Simulation summary

SG4 gives Au2Zn2In (P4/mbm, no. 127) a mean density of states in a window of roughly ±0.2 eV centred on E_F of 0.286 states/eV per atom.